Computed values

Si(111), with one H on each top Si atom, etch step (*Si)3SiH + I(g) → (*Si)3Si• + HI(g) (I• taking H), 1.15 nm² cell by HSE06-D3(BJ)//r2SCAN+rVV10 (remark: this method missed its lab check on barriers; semilocal DFT tends to lower or remove radicals' barriers; the saddle may be that of another motion; without the halogen atom's spin-orbit coupling) => transition-state energy relative to the separated reactants -0.23 eV
Ru(0001) (clean surface), reaction [C6H17N2Si]* + HfCp(NMe2)3 → NMe2* + [C6H17N2Si]Hf(C5H5)(NMe2)2* (HfCp(NMe2)3 = (cyclopentadienyl)tris(dimethylamido)hafnium) at a full inhibitor layer of bis(dimethylamino)dimethylsilane (bound by SiMe2(NMe2)2 → SiC6H17N2* + ½ H2; 1.9 per nm²), cell footprint 1.57 nm² by rev-vdW-DF2//r2SCAN+rVV10 (remark: not checked against measurements; a structure isn't fully relaxed; from a constrained structure, not a true saddle) => transition-state energy relative to the separated reactants 2.78 eV, ΔE‡ (from the adsorbed state) 3.44 eV
amorphous SiO₂ with 4.1 OH/nm², reaction O-H* + Ru(EtCp)2 → O-Ru(EtCp)* + EtCpH (Ru(EtCp)2 = bis(ethylcyclopentadienyl)ruthenium) at a full inhibitor layer of acetic acid (bound by AcOH + OH* → C2H3O2* + H2O; 3.4 per nm²), cell footprint 1.45 nm² by HSE06-D3(BJ)//r2SCAN+rVV10 (remark: not checked against measurements; one patch of a glass that a learned potential made; the slab has a lower form) => transition-state energy relative to the separated reactants 2.35 eV, ΔE‡ (from the adsorbed state) 3.21 eV, reaction energy from the separated reactants to the adsorbed products 1.82 eV, reaction energy from the separated reactants to the separated products 2.06 eV
amorphous Si₃N₄ with 4.3×10¹⁴ cm⁻² NH₂ and 4.3×10¹⁴ cm⁻² NH, reaction [C5H7O2]* + Hf(NMe2)4 → NMe2* + [C5H7O2]Hf(NMe2)3 (Hf(NMe2)4 = tetrakis(dimethylamido)hafnium) at a full inhibitor layer of acetylacetone (enol) (bound by Hacac + NH2* → C5H7O2* + NH3; 3.4 per nm²), cell footprint 1.16 nm² by rev-vdW-DF2//r2SCAN+rVV10 (remark: not checked against measurements; from a constrained structure, not a true saddle; its edge-sharing tetrahedra may be unusually reactive; one patch of a glass that a learned potential made; other bonds change too; the slab has a lower form) => transition-state energy relative to the separated reactants 4.73 eV, ΔE‡ (from the adsorbed state) 5.58 eV
bare TiN(100), reaction MoOF4 → MoOF3* + F* at a full inhibitor layer of butanethiol (bound by BuSH → C4H9S* + ½ H2; 5.6 per nm²), 1.78 nm² cell by optB88-vdW//r2SCAN+rVV10 (remark: not checked against measurements; other bonds change too; the inhibitors move aside, over an unknown barrier; the reference layer relaxed to a lower form; the top may be a constrained point on the way into the layer) => transition-state energy relative to the separated reactants 0.59 eV, increase in TS energy caused by the inhibitor, relative to the uninhibited surface, each at its best site 4.14 eV
bare Cu(111), reaction Ru(tmm)(CO)3 → Ru(tmm)(CO)2* + CO* (Ru(tmm)(CO)3 = tricarbonyl(trimethylenemethane)ruthenium) at a full inhibitor layer of 1-octanethiol (bound by OctSH → C8H17S* + ½ H2; 6.1 per nm²), 1.48 nm² cell by rev-vdW-DF2//r2SCAN+rVV10 (remark: not checked against measurements; a surface atom is drawn up, over an unknown barrier; an inhibitor lifts off the surface, over an unknown barrier; from a constrained structure, not a true saddle; includes a rearrangement of the surface; the inhibitors move aside, over an unknown barrier) => transition-state energy relative to the separated reactants 5.01 eV, ΔE‡ (from the adsorbed state) 5.29 eV, increase in TS energy caused by the inhibitor, relative to the uninhibited surface, each at its best site 5.08 eV
amorphous HfO₂ with 6.7 OH/nm², reaction [C2H5S]* + HfCp(NMe2)3 → NMe2* + [C2H5S]Hf(C5H5)(NMe2)2 (HfCp(NMe2)3 = (cyclopentadienyl)tris(dimethylamido)hafnium) at a full inhibitor layer of ethanethiol (bound by EtSH + OH* → C2H5S* + H2O; 3.3 per nm²), cell footprint 1.19 nm² by rev-vdW-DF2//r2SCAN+rVV10 (remark: not checked against measurements; an unconfirmed saddle; one patch of a glass that a learned potential made) => transition-state energy relative to the separated reactants 0.62 eV, ΔE‡ (from the adsorbed state) 1.39 eV
bare W(110), reaction [C2H5S]* + Mo(CO)6 → [C2H5S]Mo(CO)5* + CO at a full inhibitor layer of ethanethiol (bound by EtSH → C2H5S* + ½ H2; 6.1 per nm²), 1.48 nm² cell by rev-vdW-DF2//r2SCAN+rVV10 (remark: not checked against measurements; from a constrained structure, not a true saddle) => transition-state energy relative to the separated reactants 4.43 eV, ΔE‡ (from the adsorbed state) 4.69 eV
vitreous CaMgSi₂O₆, reaction Si-O + H2O → Si-OH + H-O of one molecule with one Si-O bond, single 1.7 Å bond picked for low TS energy, attacked Si 5-fold coordinated by O, leaving O 2-fold coordinated by Si, bond angle at that O 126° by PBE0-D3(BJ) on r2SCAN+rVV10 geometries (remark: barely checked against measurements; a learned potential made the glass; other bonds change too; probably about 0.2 eV too low, to judge by coupled cluster on molecules; the search is unsure in glasses with a metal) => relative TS energy ΔETS (w.r.t. the gas-phase reactant and guest-free glass) -0.13 eV
clean (001) surface of C54-TiSi₂, reaction Hf(NMe2)4 → Hf(NMe2)3* + NMe2* (Hf(NMe2)4 = tetrakis(dimethylamido)hafnium) at a full inhibitor layer of trimethoxy(propyl)silane (bound by Si(nPr)(OMe)3 → SiC5H13O2* + CH3O*; 1.3 per nm²), less one molecule per cell,, cell footprint 1.57 nm² by optB88-vdW//r2SCAN+rVV10 (remark: not checked against measurements; the slab has a lower form) => transition-state energy relative to the separated reactants -2.79 eV, ΔE‡ (from the adsorbed state) 0.65 eV, increase in TS energy caused by the inhibitor, relative to the uninhibited surface, each at its best site -0.09 eV, reaction energy from the separated reactants to the adsorbed products -3.16 eV
amorphous Al₂O₃ with 7.2 OH/nm², reaction MoCl5 → MoCl4* + Cl* at a full inhibitor layer of ethanethiol (bound by EtSH + OH* → C2H5S* + H2O; 4.5 per nm²), cell footprint 1.11 nm² by HSE06-D3(BJ)//r2SCAN+rVV10 (remark: not checked against measurements; from a constrained structure, not a true saddle; one patch of a glass that a learned potential made; the slab has a lower form) => transition-state energy relative to the separated reactants 0.82 eV, ΔE‡ (from the adsorbed state) 2.13 eV, increase in TS energy caused by the inhibitor, relative to the uninhibited surface, each at its best site 2.78 eV
Mo(110) (clean surface), reaction [C2H5O]* + Mo(PhEt)2 → [C2H5O]Mo(PhEt)* + PhEt (Mo(PhEt)2 = bis(ethylbenzene)molybdenum) at a full inhibitor layer of ethanol (bound by EtOH → C2H5O* + ½ H2; 5.9 per nm²), less one molecule per cell,, cell footprint 1.54 nm² by optB88-vdW//r2SCAN+rVV10 (remark: not checked against measurements; from a constrained structure, not a true saddle; the reference layer relaxed to a lower form) => transition-state energy relative to the separated reactants 1.83 eV, ΔE‡ (from the adsorbed state) 2.75 eV
amorphous Ta2O5 with 4.7 OH per nm², reaction [C4H9S]* + HfCl4 → Cl* + [C4H9S]HfCl3 at a full inhibitor layer of butanethiol (bound by BuSH + OH* → C4H9S* + H2O; 3.1 per nm²), 1.27 nm² cell by HSE06-D3(BJ)//r2SCAN+rVV10 (remark: not checked against measurements; a lower path may exist; from a constrained structure, not a true saddle; one patch of a glass that a learned potential made; the products lie above the transition state; the slab has a lower form; the top may be a constrained point on the way into the layer) => transition-state energy relative to the separated reactants -0.48 eV